DFT results

BaSrAu4, (100) film, about 7 Å thick ({11-20} on the underlying hexagonal axes), with Cu for the outermost Au | PBEsol | density of states within about 0.2 eV of the Fermi level 0.393 states/eV per atom
PrB4 [P4/mbm] | PBEsol | volume 10.2 Å³ per atom
Cd4MnS4Se [I-4], (100) surface, 4.6 Å film | HISS | largest spin moment on one atom 4.469 μB
Ti4MoIr3 [I4/mmm], (100) surface, 4.4 Å film | HSE06 | calculated band gap 0.00 eV
Ca4TiN4 [P-1], Sc substituting for Ti, 1 in 4 | optB88-vdW (remark: doubtful: it includes the strain energy of another functional's geometry) | substitution energy 2.19 eV
Cd4FeOTe2Se2 [C2] | PBEsol | volume 26.0 Å³ per atom
Sc₄CNO₂ [I4/mmm], neutral point defect V_Sc (next to 2 C, 2 N and 2 O), 40-atom cell, chemical potentials of the pure elements | SevenNet-l3i5 (machine-learned potential) | formation energy 3.85 eV
Ca2Pt3PdAl4 [P-4m2], neutral Ca-on-Al antisite (site 3 of 3), 30-atom cell | HSE06 | density of states within about 0.4 eV of the Fermi level 0.361 states/eV per atom